DFT results

Compound; Case; Method; Remark; Quadrupole coupling C_Q of ¹¹⁵In [MHz]
amorphous InGaZnO4 of low density (5.53 g/cm³); "In atom (bonded to 6 O; 3.98 Å from the defect) at interstitial H (charge -1; as H on metal; nearest metals Zn at 1.6 Å, Zn at 1.7 Å, Zn at 2.9 Å, Zn at 3.1 Å and In at 3.3 Å)"; HSE06 on r²SCAN geometries; "such values missed their lab check, which had only other elements; a learned potential made the glass; usually not the lowest form at this charge"; -307